First-principles data

diffusion of ruthenium in bulk rhodium by RPBE (remark: the same calculation in r2SCAN missed its lab check; not relaxed in its magnetic state) -> E(Ru_Rh + V_Rh pair) − E(most stable Ru state there) 1.68 eV